First-principles data

| Crystal | Case | Method | Remark | ΔE_rxn (separated reactants → adsorbed products) [eV] |
|---|---|---|---|---|
| amorphous HfO2 with 6.7×10¹⁴ OH/cm² | reaction [C4H7O2]* + Hf(NMe2)4 → NMe2* + [C4H7O2]Hf(NMe2)3* (Hf(NMe2)4 = tetrakis(dimethylamido)hafnium) at a full inhibitor layer of butanoic acid (bound by nPrCOOH + OH* → C4H7O2* + H2O; 5.0 per nm²), less one molecule per cell,, supercell area of 1.19 nm² | HSE06-D3(BJ)//r2SCAN+rVV10 | not checked against measurements; one patch of a glass that a learned potential made | 2.03 |